tetragonal CNTi₂ (space group I4₁/amd), Li in an interstitial position (Liᵢ), an ordered alloy; r²SCAN; Bader charge of Li: 0.77 e; magnetic moment of Li: 0 μB; relaxation volume: 8.6 Å³; shortest Li-N distance: 1.81 Å; shortest Li-C distance: 1.92 Å; shortest Li-Ti distance: 2.05 Å
Nb4N3 (space group I4/mmm), Li migration by the interstitial mechanism; r²SCAN; Bader charge of Li (at the transition state): 0.80 e; magnetic moment of Li (at the transition state): 0 μB; relaxation volume (at the transition state): 9.8 Å³; shortest Li-N distance (at the transition state): 1.71 Å; shortest Li-Nb distance (at the transition state): 2.05 Å
cubic NiSi₂ (space group Fm3̄m), Li on the Si site (Li_Si); r²SCAN; Bader charge of Li: 0.83 e; magnetic moment of Li: 0 μB; relaxation volume: -4.9 Å³; shortest Li-Ni distance: 2.43 Å; shortest Li-Si distance: 2.63 Å
orthorhombic CMo₂ (space group Pbcn), Li interstitial migration, axes a < c < b; r²SCAN; Bader charge of Li (in the lowest state): 0.76 e; magnetic moment of Li (in the lowest state): 0 μB; relaxation volume (in the lowest state): 7.5 Å³; shortest Li-C distance (in the lowest state): 2.24 Å; shortest Li-Mo distance (in the lowest state): 2.28 Å
wurtzite ZnO (space group P63mc), Ag on Zn's site next to interstitial Li, charge 0, atom: Li with 3 O at 1.84 to 1.98 Å, 5 Zn at 2.42 to 2.64 Å and 1 Ag at 2.51 Å, part of the defect; r²SCAN; Bader charge of Li (ground state): 0.83 e